Simulation summary

formula	case	theory	remark	initial-state In 1s binding-energy shift (relative to its element's mean in the defect-free film) [eV]	initial-state In 1s binding-energy shift (relative to the same atom without the defect) [eV]
melt-quenched amorphous InGaZnO<sub>4</sub> (quench rate 3 K/ps)	In atom (with a share of the trapped electrons; neighbours O at 2.04, 2.18, 2.23, 2.34 and 2.59 Å; nearest metal Zn at 2.65 Å; 2.31 Å from the defect) at an O vacancy (charge 0; the missing O was bonded to 1 In, 1 Ga and 2 Zn; nearest metals Zn at 1.4 Å, Zn at 1.7 Å, In at 2.3 Å, Ga at 2.7 Å and Ga at 3.1 Å)	r²SCAN	not checked against measurements; a learned potential made the glass; includes a lasting rearrangement of the glass; with the core hole its sign may differ	-0.04	-0.01